DFT results

Within LDA, Mn<sub>2</sub>PtGa [Pmmm] is found to have a magnetic moment per atom of 0.00 μ_B/atom.

Within PBE+U, β-Mn<sub>2</sub>V<sub>2</sub>O<sub>7</sub> (+1% equibiaxial strain in (100)) is found to have a magnetic moment per atom of 0.91 μ_B/atom.

Within vdW-DF, V3ReS6Se2 [P3m1] (with the lattice vectors of Mo3ReS6Se2) is found to have a magnetic moment per atom of 0.19 μ_B/atom.

Fe3CoPd3 [Cm] was studied in GGA-PBEsol, where its magnetic moment per atom equals 1.59 μ_B/atom.

Within PBE+U, Rb<sub>3</sub>VSi<sub>2</sub>O<sub>7</sub> [Cmcm] is found to have a magnetic moment per atom of 0.15 μ_B/atom.

Hf<sub>3</sub>Co<sub>3</sub>Ge<sub>2</sub>Si [P-62m] was studied in MS2 (remark: doubtful), where its magnetic moment per atom equals 0.35 μ_B/atom.

Within GGA-PBE, Mn<sub>5</sub>B<sub>2</sub>As [I4/mcm] is found to have a magnetic moment per atom of 1.13 μ_B/atom.

Sr2GeVO6 [P-3m1] was studied in HSE03, where its magnetic moment per atom equals 0.10 μ_B/atom.

Within LDA, NiBr<sub>2</sub> [R-3m] (at a pressure of 3 GPa) is found to have a magnetic moment per atom of 0.66 μ_B/atom.

Within GGA-PBEsol, FeCoMnNi [Pmmm] ([100] axis strained uniaxially by -1%) is found to have a magnetic moment per atom of 1.03 μ_B/atom. In the lab, unstrained FeCoMnNi (fcc, Fm-3m) shows a saturation moment per atom of 0.19 μB (as-cast, not at 0 K).

BiMn<sub>2</sub>SbO<sub>6</sub> [R3] (↑↓↑↓ spin stacking of (0001) planes) was studied in SCAN, where its magnetic moment per atom equals 0.20 μ_B/atom.

Within r²SCAN, TiTaRuCo [P4mm] is found to have a magnetic moment per atom of 0.44 μ_B/atom.

Within rev-vdW-DF2, MoVTe4 [P-6m2] (-0.75% biaxial strain in the (0001) plane) is found to have a magnetic moment per atom of 0.15 μ_B/atom.

Within GGA-PBEsol, YCr<sub>5</sub>Fe<sub>7</sub> [Imm2] (-2% equibiaxial strain in (001)) is found to have a magnetic moment per atom of 0.47 μ_B/atom.

RuBiO<sub>3</sub> [Pm-3m] was studied in LDA, where its magnetic moment per atom equals 0.16 μ_B/atom.

Within GGA-PBE, B2 NiMn [Pm-3m] (at 8 GPa) is found to have a magnetic moment per atom of 2.15 μ_B/atom.